Relaxed structures from a DFT study of an O vacancy near the interface of amorphous Al2O3 on ZnO(11-20)

They can include metastable forms and reference structures, such as a clean host or a free molecule. Learned potentials proposed many of the starting structures, and made any amorphous part.

A reaction's end (Al50H2O138Zn64, charge +2), relaxed in r2SCAN:
254
Lattice="11.2082 0 0 0 10.4233 0 0 0 24.4161" pbc="T T T"
Zn 7.513 2.705 0.246
O 3.933 7.171 0.519
O 9.672 1.744 0.592
Zn 3.822 5.171 0.613
O 7.557 10.057 0.595
Zn 9.547 10.211 0.582
Zn 1.852 2.623 0.787
O 1.862 4.626 0.76
O 7.558 4.574 0.798
O 9.46 7.281 0.845
Zn 1.979 7.922 0.762
Zn 7.626 7.931 0.811
O 1.991 9.82 0.823
Zn 3.737 0.082 0.918
O 3.77 2.092 0.851
Zn 9.307 5.248 0.92
O 6.699 2.086 2.222
Zn 10.331 2.539 2.247
Zn 4.808 7.819 2.241
Zn 6.714 0.135 2.284
O 4.714 4.663 2.305
Zn 6.615 5.224 2.288
O 4.863 9.806 2.341
Zn 1.016 10.415 2.346
O 1.022 1.981 2.395
Zn 4.863 2.695 2.389
O 10.402 4.533 2.389
O 1.114 7.192 2.442
O 6.668 7.214 2.37
Zn 10.473 7.829 2.416
O 10.369 9.784 2.35
Zn 1.033 5.242 2.456
Zn 7.608 2.655 3.834
Zn 3.882 0.001 3.934
Zn 9.469 0.013 3.945
O 9.459 1.992 3.945
O 3.902 7.22 3.917
O 7.606 9.807 3.898
O 3.888 1.987 3.958
Zn 2.009 2.584 3.972
O 2.012 4.566 4.018
O 7.57 4.624 4.006
Zn 3.856 5.248 3.954
Zn 9.448 5.201 3.97
O 9.475 7.174 4.009
Zn 7.615 7.827 3.955
Zn 2.035 7.856 4.019
O 2.013 9.823 3.992
O 6.688 1.99 5.51
Zn 10.428 2.587 5.53
Zn 4.809 7.82 5.547
Zn 6.664 10.396 5.487
Zn 1.084 0.001 5.592
O 1.08 1.979 5.616
Zn 4.811 2.616 5.556
O 4.825 4.601 5.588
O 10.393 4.571 5.609
Zn 1.079 5.202 5.606
Zn 6.655 5.261 5.562
O 1.085 7.176 5.636
O 6.697 7.217 5.628
Zn 10.439 7.83 5.571
O 4.815 9.792 5.56
O 10.417 9.802 5.58
Zn 7.643 2.167 7.128
H 7.568 4.803 7.141
O 3.911 1.969 7.183
O 9.536 1.971 7.213
Zn 2.036 2.575 7.219
O 2.001 4.555 7.231
Zn 3.848 5.198 7.188
Zn 9.641 5.273 7.215
O 3.899 7.167 7.186
O 9.491 7.195 7.225
Zn 2.026 7.8 7.243
Zn 7.641 7.884 7.208
O 2.017 9.774 7.208
O 7.642 9.862 7.154
Zn 3.879 10.411 7.162
Zn 9.56 10.371 7.234
Zn 6.642 5.259 8.59
O 6.73 1.905 8.793
Zn 10.508 2.509 8.839
Zn 4.864 2.568 8.779
O 10.393 4.518 8.847
O 4.869 4.559 8.79
Zn 4.825 7.795 8.797
Zn 10.48 7.796 8.828
O 4.83 9.758 8.76
Zn 6.692 10.311 8.835
Zn 1.116 10.394 8.84
O 1.164 1.955 8.883
Zn 1.114 5.139 8.876
O 1.113 7.118 8.878
O 6.732 7.175 8.852
O 10.454 9.758 8.863
H 8.508 4.127 9.23
O 7.878 4.357 9.939
O 9.604 1.822 10.45
O 4.001 1.958 10.409
Zn 7.716 2.321 10.424
Zn 3.925 5.144 10.436
O 3.955 7.113 10.416
O 9.551 7.115 10.426
O 2.045 9.71 10.403
O 7.685 9.707 10.389
Zn 3.883 10.396 10.367
Zn 2.124 2.543 10.522
O 2.057 4.536 10.475
Zn 7.68 7.745 10.496
Zn 2.085 7.751 10.47
Zn 9.693 5.195 10.625
Zn 9.581 10.239 10.588
O 4.91 9.729 11.892
Zn 10.671 2.334 12.032
O 6.784 1.819 12.059
Zn 4.88 2.498 12.099
O 10.596 4.323 12.085
O 4.905 4.53 12.095
Zn 10.484 7.631 12.114
Zn 4.852 7.758 12.057
Zn 6.782 10.2 12.147
O 1.336 1.773 12.165
Zn 1.213 5.097 12.229
O 1.227 7.148 12.236
O 10.553 9.595 12.21
Zn 1.22 10.236 12.162
Zn 6.714 5.142 12.32
O 6.726 7.07 12.252
O 8.082 4.087 12.96
O 9.209 6.463 13.134
O 8.121 9.236 13.137
O 2.683 9.401 13.207
O 9.326 1.517 13.4
O 3.756 1.602 13.393
Al 7.792 2.433 13.427
O 2.479 4.145 13.371
O 3.756 6.785 13.392
Al 4.166 10.318 13.505
Al 9.723 4.816 13.647
Al 3.973 5.037 13.636
Al 7.9 7.564 13.597
Al 2.292 7.76 13.592
Al 2.199 2.374 13.82
Al 9.604 9.926 13.914
O 0.56 2.877 14.359
O 0.206 5.552 14.352
O 5.619 9.988 14.369
O 11.109 0.246 14.61
Al 10.399 1.928 14.848
O 6.812 2.018 14.812
O 4.941 4.225 14.844
O 9.909 8.288 14.809
O 9.475 3.701 15.052
O 1.366 8.128 15.097
Al 11.158 7.073 15.186
Al 1.274 4.343 15.309
O 7.508 7.302 15.317
Al 6.806 0.282 15.383
O 8.565 10.384 15.493
O 2.441 0.401 15.666
O 2.757 5.546 15.664
Al 1.008 9.87 15.724
O 2.522 2.991 15.752
Al 6.175 3.216 15.964
Al 3.793 4.148 16.259
O 6.882 4.855 16.25
O 4.966 7.72 16.308
Al 8.951 7.766 16.289
Al 6.285 6.517 16.429
O 10.125 1.821 16.6
O 10.294 6.646 16.651
Al 9.947 3.578 16.775
Al 3.178 1.5 16.857
O 4.66 2.673 16.908
O 0.345 4.368 16.861
Al 3.442 6.749 16.971
O 6.327 0.086 17.052
Al 9.447 0.176 17.091
O 11.101 9.736 17.205
O 7.286 2.747 17.358
O 4.559 5.377 17.449
Al 5.026 9.122 17.626
O 1.732 6.812 17.714
O 8.701 8.805 17.664
O 3.918 0.052 17.831
Al 7.43 4.585 17.923
Al 0.181 5.909 17.995
O 7.211 6.599 17.984
O 9.196 4.441 18.148
Al 7.022 1.261 18.235
O 2.151 1.608 18.415
O 3.885 7.881 18.408
O 8.672 0.734 18.622
O 2.784 4.162 18.851
Al 7.589 8.102 18.875
Al 11.112 9.043 18.868
Al 4.504 4.516 19.041
Al 1.325 3.052 19.106
O 10.692 7.318 19.122
Al 2.361 7.657 19.145
O 6.143 9.118 19.135
Al 2.831 0.152 19.194
O 6.259 4.187 19.229
O 1.639 9.252 19.299
O 10.866 2.387 19.368
O 0.394 4.751 19.404
Al 9.97 3.95 19.745
O 6.279 1.484 19.915
Al 9.679 1.267 20.091
O 10.386 9.955 20.2
O 8.638 2.786 20.31
Al 5.724 10.264 20.449
Al 6.962 3.141 20.517
O 2.172 6.65 20.488
O 8.153 7.734 20.497
Al 9.802 6.967 20.639
Al 2.319 4.816 20.672
O 3.917 10.315 20.651
O 4.183 4.743 20.783
O 1.777 3.046 20.871
O 9.476 5.238 20.9
O 6.869 4.388 21.804
O 11.027 7.629 21.775
O 6.639 9.655 21.837
O 1.377 0.175 22.033
O 10.128 1.184 21.98
Al 10.873 9.939 21.966
Al 5.276 5.09 22.106
O 5.449 6.85 22.142
Al 1.598 7.098 22.148
Al 7.096 7.786 22.115
Al 1.645 1.98 22.209
Al 3.133 10.12 22.333
O 1.831 5.277 22.369
Al 8.639 4.945 22.486
O 2.924 8.28 22.539
O 3.297 1.584 22.729
O 8.462 6.785 22.794
O 8.767 3.315 23.128
Al 10.107 2.281 23.374
Al 4.569 7.927 23.404
O 10.163 9.221 23.448
O 0.667 2.789 23.5
O 4.627 4.18 23.512
O 6.12 1.577 23.647
O 10.296 5.32 23.596
Al 10.221 7.359 23.552
O 4.51 9.816 23.573
Al 6.357 10.164 23.604
Al 4.55 2.403 23.674
Al 0.84 5.072 23.77
O 6.381 8.251 23.813
O 0.869 6.984 23.923

A reaction's end (Al50H2O138Zn64, charge +2), relaxed in r2SCAN:
254
Lattice="11.2082 0 0 0 10.4233 0 0 0 24.4161" pbc="T T T"
Zn 7.51 2.71 0.208
O 3.934 7.176 0.519
O 9.68 1.75 0.587
Zn 3.806 5.179 0.585
O 7.559 10.064 0.585
Zn 9.551 10.219 0.571
O 7.553 4.599 0.712
Zn 1.977 7.93 0.741
O 3.772 2.099 0.846
Zn 1.851 2.622 0.775
O 1.857 4.625 0.751
O 9.461 7.284 0.847
Zn 7.633 7.939 0.793
O 1.994 9.824 0.829
Zn 3.739 0.09 0.906
Zn 9.307 5.252 0.911
O 6.705 2.116 2.207
Zn 10.33 2.548 2.24
Zn 6.608 5.24 2.185
Zn 4.809 7.84 2.229
Zn 1.013 0.002 2.342
Zn 6.713 0.165 2.261
O 4.713 4.683 2.286
O 4.868 9.824 2.338
O 10.365 9.798 2.349
O 1.02 1.988 2.387
Zn 4.864 2.711 2.375
O 10.382 4.543 2.386
Zn 1.006 5.258 2.423
O 1.117 7.205 2.438
O 6.67 7.223 2.369
Zn 10.479 7.845 2.406
Zn 7.606 2.65 3.836
Zn 3.877 0.033 3.919
Zn 9.482 0.046 3.945
O 3.893 2.016 3.949
O 9.465 2.021 3.947
O 7.577 4.633 3.94
Zn 3.784 5.268 3.893
O 3.906 7.237 3.914
Zn 7.644 7.892 3.917
O 7.611 9.854 3.884
Zn 2.005 2.586 3.964
O 1.978 4.569 3.983
Zn 9.456 5.225 3.976
O 9.478 7.195 4.006
Zn 2.032 7.881 4.012
O 2.013 9.844 3.993
Zn 6.404 5.461 5.145
O 6.695 2 5.512
Zn 10.432 2.599 5.545
O 4.761 4.618 5.548
Zn 6.661 10.396 5.484
Zn 1.091 0.027 5.6
O 1.09 2.003 5.615
Zn 4.819 2.624 5.557
O 10.407 4.593 5.605
Zn 1.113 5.215 5.591
O 1.09 7.19 5.631
O 6.685 7.285 5.599
Zn 4.767 7.889 5.556
Zn 10.448 7.857 5.563
O 4.8 9.842 5.558
O 10.424 9.819 5.572
H 7.874 4.411 6.644
Zn 7.656 2.023 7.148
Zn 3.87 0.028 7.177
O 9.556 1.948 7.205
O 3.912 2.006 7.18
Zn 2.03 2.602 7.235
O 2.005 4.586 7.231
Zn 3.857 5.232 7.195
O 3.898 7.199 7.181
O 9.508 7.224 7.229
Zn 7.641 7.872 7.22
O 2.016 9.794 7.211
O 7.639 9.873 7.16
Zn 9.583 10.351 7.249
Zn 9.955 5.371 7.278
Zn 2.016 7.821 7.254
H 7.689 4.488 7.374
O 6.736 1.933 8.811
Zn 4.867 2.572 8.793
O 4.813 4.567 8.799
Zn 4.798 7.844 8.805
O 4.83 9.795 8.76
O 1.157 1.966 8.88
Zn 10.484 2.526 8.852
O 10.468 4.517 8.877
Zn 1.159 5.152 8.923
O 1.121 7.133 8.88
O 6.723 7.226 8.861
Zn 10.482 7.817 8.888
O 10.459 9.77 8.884
Zn 6.697 10.334 8.879
Zn 1.12 10.412 8.859
Zn 6.481 5.368 9.162
O 7.678 4.498 10.308
O 3.995 1.961 10.41
Zn 7.735 2.502 10.413
O 3.96 7.109 10.411
O 9.55 7.077 10.427
O 2.048 9.713 10.41
O 7.702 9.719 10.396
Zn 3.881 10.404 10.393
O 9.591 1.853 10.458
Zn 2.114 2.532 10.535
O 2.036 4.523 10.518
Zn 3.872 5.136 10.497
Zn 2.083 7.755 10.498
Zn 7.716 7.776 10.542
Zn 9.556 5.097 10.561
Zn 9.58 10.283 10.616
O 4.926 9.722 11.892
O 6.804 1.828 12.045
Zn 10.663 2.356 12.053
Zn 4.904 2.492 12.101
O 10.544 4.333 12.087
O 4.929 4.517 12.074
Zn 6.824 5.082 12.083
Zn 10.472 7.597 12.116
Zn 4.872 7.746 12.068
O 1.326 1.764 12.166
O 1.229 7.141 12.242
O 6.732 7.06 12.225
O 10.548 9.576 12.209
Zn 1.21 10.226 12.187
Zn 6.799 10.221 12.152
Zn 1.162 5.082 12.28
O 8.048 4.097 13.108
O 8.118 9.22 13.148
O 9.21 6.47 13.168
O 2.692 9.383 13.2
O 9.326 1.512 13.414
O 3.76 1.589 13.38
Al 7.782 2.423 13.44
O 2.504 4.141 13.359
O 3.768 6.766 13.389
Al 4.17 10.305 13.507
Al 4.019 5.014 13.6
Al 7.867 7.54 13.591
Al 2.305 7.74 13.596
Al 9.683 4.806 13.67
Al 2.212 2.379 13.81
Al 9.607 9.912 13.923
O 0.576 2.871 14.358
O 0.218 5.538 14.359
O 5.616 9.966 14.376
O 11.12 0.241 14.606
O 6.802 1.991 14.821
O 4.939 4.21 14.848
O 9.936 8.293 14.832
Al 10.408 1.929 14.856
O 9.521 3.69 15.094
O 1.383 8.114 15.101
Al 11.17 7.061 15.189
Al 1.275 4.33 15.33
O 7.51 7.303 15.325
Al 6.809 0.26 15.384
O 8.568 10.371 15.5
O 2.457 0.377 15.674
O 2.741 5.535 15.692
Al 1.015 9.857 15.721
O 2.532 2.976 15.751
Al 6.18 3.213 15.958
Al 3.796 4.144 16.254
O 6.884 4.849 16.254
O 4.965 7.713 16.31
Al 8.963 7.756 16.286
Al 6.286 6.51 16.431
O 10.145 1.796 16.613
O 10.302 6.627 16.653
Al 9.965 3.55 16.808
Al 3.185 1.494 16.853
O 4.666 2.675 16.922
O 0.366 4.34 16.901
Al 3.439 6.741 16.974
O 6.332 0.07 17.055
Al 9.454 0.16 17.091
O 11.11 9.723 17.206
O 7.296 2.742 17.357
O 4.565 5.375 17.449
Al 5.028 9.115 17.622
O 1.73 6.814 17.726
O 8.713 8.791 17.669
O 3.931 0.053 17.84
Al 7.437 4.579 17.921
Al 0.185 5.903 18.003
O 7.212 6.59 17.99
Al 7.025 1.255 18.227
O 9.203 4.437 18.163
O 2.151 1.603 18.409
O 3.887 7.88 18.409
O 8.674 0.725 18.621
O 2.78 4.161 18.843
Al 7.592 8.093 18.872
Al 11.116 9.036 18.866
Al 4.505 4.502 19.029
Al 1.325 3.05 19.087
O 10.692 7.313 19.127
Al 2.366 7.661 19.147
O 6.145 9.107 19.138
Al 2.832 0.151 19.19
O 6.263 4.181 19.228
O 1.641 9.253 19.309
O 10.864 2.391 19.36
O 0.402 4.758 19.433
Al 9.972 3.951 19.758
O 6.282 1.478 19.911
Al 9.681 1.263 20.08
O 10.389 9.951 20.198
O 8.643 2.779 20.318
Al 5.724 10.26 20.439
Al 6.965 3.134 20.509
O 2.179 6.654 20.491
O 8.153 7.73 20.5
Al 9.801 6.963 20.636
Al 2.304 4.814 20.651
O 3.917 10.313 20.653
O 4.177 4.738 20.773
O 1.777 3.036 20.858
O 9.468 5.238 20.91
O 6.864 4.381 21.804
O 11.024 7.626 21.777
O 6.637 9.653 21.834
O 1.377 0.17 22.037
O 10.138 1.181 21.978
Al 10.876 9.934 21.961
Al 5.271 5.089 22.089
O 5.447 6.849 22.141
Al 1.598 7.092 22.143
Al 7.096 7.786 22.107
Al 1.642 1.978 22.197
Al 3.132 10.118 22.327
O 1.828 5.27 22.359
Al 8.623 4.945 22.489
O 2.92 8.278 22.546
O 3.291 1.584 22.729
O 8.456 6.787 22.803
O 8.77 3.307 23.114
Al 10.113 2.28 23.364
Al 4.568 7.927 23.397
O 10.167 9.22 23.449
O 0.67 2.799 23.492
O 4.623 4.183 23.504
Al 10.22 7.356 23.546
O 6.115 1.578 23.641
O 10.292 5.318 23.594
O 4.509 9.818 23.57
Al 6.354 10.165 23.593
Al 4.545 2.407 23.663
Al 0.834 5.056 23.753
O 6.376 8.254 23.812
O 0.867 6.975 23.922

A reaction's end (Al50H2O138Zn64, charge +2), relaxed in r2SCAN:
254
Lattice="11.2082 0 0 0 10.4233 0 0 0 24.4161" pbc="T T T"
Zn 7.506 2.612 0.19
O 3.94 7.178 0.522
O 9.699 1.759 0.595
Zn 3.827 5.185 0.607
O 7.562 10.083 0.592
Zn 9.566 10.227 0.575
O 3.796 2.104 0.847
Zn 1.893 2.635 0.774
O 1.886 4.634 0.767
Zn 1.985 7.942 0.751
Zn 7.66 7.982 0.797
O 1.989 9.839 0.818
Zn 3.737 0.096 0.925
Zn 9.38 5.241 0.926
O 9.468 7.266 0.852
O 7.789 4.256 1.29
O 6.614 1.992 2.198
Zn 10.469 2.555 2.216
Zn 4.794 7.834 2.245
Zn 6.704 0.075 2.324
O 4.744 4.685 2.302
Zn 6.592 5.337 2.349
O 1.098 1.971 2.39
Zn 4.844 2.71 2.414
O 10.467 4.553 2.433
O 1.133 7.229 2.445
O 6.686 7.27 2.359
Zn 10.487 7.858 2.42
O 4.841 9.804 2.354
O 10.363 9.815 2.353
Zn 1.032 10.4 2.366
Zn 1.083 5.283 2.468
Zn 7.961 3.065 2.99
Zn 9.442 0.068 3.94
O 9.421 2.061 3.863
O 3.919 7.232 3.925
O 7.593 9.815 3.949
Zn 3.887 0.003 3.965
O 3.891 1.993 3.978
Zn 2.011 2.602 4.003
O 2.045 4.582 4.023
Zn 3.879 5.266 3.971
Zn 9.507 5.274 4.018
O 9.498 7.23 4.015
Zn 7.626 7.83 3.998
Zn 2.048 7.874 4.043
O 2.012 9.841 4.014
O 7.611 4.683 4.056
H 7.151 2.246 4.933
Zn 10.381 2.61 5.508
Zn 1.067 0.026 5.617
O 1.045 2.006 5.609
Zn 4.718 2.639 5.601
O 4.826 4.598 5.597
O 10.43 4.59 5.614
Zn 1.117 5.225 5.62
Zn 6.662 5.226 5.62
O 1.084 7.2 5.638
O 6.708 7.179 5.645
Zn 4.823 7.818 5.576
Zn 10.445 7.895 5.6
O 4.821 9.796 5.58
O 10.386 9.867 5.578
Zn 6.688 10.318 5.595
O 6.656 1.965 5.716
O 3.879 1.958 7.204
O 9.488 2.027 7.187
Zn 1.999 2.587 7.242
H 7.464 4.492 7.182
O 2.014 4.568 7.238
Zn 3.862 5.216 7.227
O 3.9 7.181 7.192
O 9.517 7.185 7.221
O 2.007 9.784 7.21
O 7.649 9.791 7.198
Zn 3.873 10.396 7.201
Zn 9.506 0.017 7.252
Zn 7.678 2.654 7.307
Zn 9.809 5.296 7.273
Zn 2.026 7.81 7.266
Zn 7.653 7.827 7.259
O 6.729 1.952 8.816
Zn 4.843 2.56 8.812
O 4.849 4.544 8.793
Zn 6.681 5.173 8.803
O 6.733 7.115 8.849
Zn 4.853 7.79 8.816
O 4.858 9.758 8.768
O 10.435 9.778 8.848
Zn 6.719 10.378 8.849
O 1.138 1.951 8.882
Zn 10.476 2.52 8.851
O 10.458 4.506 8.866
Zn 1.14 5.15 8.917
O 1.113 7.13 8.879
Zn 10.473 7.816 8.864
Zn 1.1 10.394 8.858
O 7.681 4.486 10.28
O 3.979 1.929 10.417
Zn 7.729 2.503 10.438
O 3.954 7.109 10.414
O 9.55 7.076 10.415
O 2.04 9.703 10.404
O 7.688 9.683 10.375
Zn 3.885 10.369 10.385
O 9.58 1.831 10.45
Zn 2.11 2.535 10.527
O 2.058 4.525 10.499
Zn 3.921 5.134 10.457
Zn 9.546 5.093 10.547
Zn 2.084 7.743 10.491
Zn 7.686 7.723 10.5
Zn 9.563 10.257 10.595
O 4.923 9.716 11.904
Zn 10.649 2.351 12.037
Zn 6.817 5.076 12.005
O 6.794 1.812 12.051
Zn 4.895 2.479 12.096
O 10.545 4.331 12.073
O 4.924 4.5 12.066
Zn 10.468 7.598 12.098
Zn 4.871 7.735 12.064
Zn 6.802 10.205 12.117
O 1.316 1.766 12.158
O 1.224 7.139 12.239
O 6.728 7.053 12.221
O 10.538 9.579 12.202
Zn 1.205 10.224 12.174
Zn 1.168 5.081 12.252
O 8.037 4.099 13.079
O 9.212 6.478 13.168
O 8.101 9.227 13.158
O 2.679 9.385 13.203
O 9.316 1.511 13.414
O 3.746 1.586 13.385
Al 7.773 2.429 13.438
O 2.494 4.147 13.365
O 3.764 6.762 13.391
Al 4.162 10.302 13.508
Al 9.673 4.807 13.646
Al 4.023 5.007 13.58
Al 7.857 7.539 13.579
Al 2.3 7.737 13.592
Al 2.199 2.384 13.79
Al 9.601 9.918 13.912
O 0.209 5.535 14.349
O 0.57 2.872 14.356
O 5.586 9.961 14.407
O 11.112 0.245 14.608
Al 10.402 1.931 14.848
O 6.798 1.992 14.824
O 4.928 4.207 14.844
O 9.939 8.308 14.827
O 9.505 3.695 15.074
O 1.374 8.109 15.099
Al 11.157 7.06 15.169
Al 1.273 4.336 15.314
O 7.514 7.314 15.325
Al 6.8 0.257 15.38
O 8.562 10.367 15.508
O 2.449 0.363 15.706
O 2.73 5.54 15.699
Al 1.006 9.852 15.718
O 2.522 2.976 15.755
Al 6.165 3.216 15.952
Al 3.785 4.15 16.246
O 6.871 4.855 16.249
O 4.965 7.714 16.319
Al 8.967 7.788 16.277
Al 6.294 6.523 16.425
O 10.132 1.812 16.608
O 10.297 6.642 16.647
Al 9.954 3.569 16.784
Al 3.175 1.502 16.857
O 4.655 2.687 16.933
O 0.356 4.353 16.886
Al 3.436 6.746 16.974
O 6.332 0.067 17.059
Al 9.449 0.178 17.09
O 11.101 9.74 17.215
O 7.278 2.747 17.359
O 4.549 5.375 17.454
Al 5.024 9.122 17.622
O 1.729 6.823 17.728
O 8.708 8.793 17.683
O 3.942 0.071 17.86
Al 7.421 4.584 17.914
Al 0.186 5.914 17.982
O 7.199 6.585 18.001
Al 7.016 1.255 18.221
O 9.187 4.433 18.152
O 2.147 1.613 18.424
O 3.878 7.894 18.412
O 8.669 0.739 18.626
O 2.767 4.171 18.864
Al 7.587 8.087 18.879
Al 11.112 9.062 18.873
Al 4.496 4.495 19.021
Al 1.316 3.061 19.092
O 10.703 7.335 19.12
Al 2.357 7.669 19.148
O 6.143 9.104 19.147
Al 2.832 0.161 19.197
O 6.254 4.183 19.229
O 1.636 9.265 19.324
O 10.857 2.394 19.368
O 0.384 4.768 19.414
Al 9.967 3.956 19.735
O 6.281 1.478 19.914
Al 9.669 1.277 20.083
O 10.386 9.97 20.223
O 8.64 2.795 20.343
Al 5.718 10.259 20.441
Al 6.952 3.132 20.497
O 2.176 6.66 20.495
O 8.16 7.724 20.514
Al 9.819 6.969 20.613
Al 2.313 4.822 20.656
O 3.912 10.325 20.669
O 4.181 4.729 20.777
O 1.756 3.056 20.87
O 9.472 5.246 20.89
O 6.867 4.385 21.798
O 11.015 7.587 21.791
O 6.633 9.648 21.837
O 10.118 1.22 22.005
Al 10.863 9.98 21.983
O 1.367 0.196 22.062
Al 5.271 5.094 22.084
O 5.443 6.853 22.149
Al 1.602 7.096 22.149
Al 7.092 7.782 22.112
Al 1.64 2.002 22.209
Al 3.126 10.132 22.339
Al 8.618 4.952 22.434
O 1.858 5.278 22.375
O 2.917 8.291 22.552
O 3.289 1.607 22.737
O 8.416 6.747 22.839
O 8.742 3.37 23.2
Al 10.109 2.329 23.382
Al 4.564 7.936 23.403
O 10.156 9.215 23.445
O 0.67 2.835 23.506
O 4.674 4.193 23.527
Al 10.233 7.345 23.548
O 6.121 1.576 23.601
O 10.312 5.319 23.602
O 4.507 9.827 23.58
Al 6.352 10.159 23.594
Al 4.557 2.414 23.665
Al 0.861 5.062 23.768
O 6.379 8.258 23.821
O 0.879 6.981 23.932
